{"compound": "Tl2O (thallium(I) oxide)", "space_group": "No. 164", "method": "r2SCAN meta-GGA", "density [g/cm³]": 9.81, "energy above competing phases [meV/atom]": -92, "cohesive energy [eV/atom]": 3.00, "experiment": "Tl2O (R-3m): cohesive energy 2.69 eV per atom (heats of formation); Tl2O (rhombohedral, R-3m): density 10.36 g/cm³"}
{"compound": "Sc4Zr5", "space_group": "R-3m", "method": "r2SCAN meta-GGA", "density [g/cm³]": 4.91, "energy above competing phases [meV/atom]": 36, "cohesive energy [eV/atom]": 4.93, "states at Fermi level [per eV per atom]": 0.95}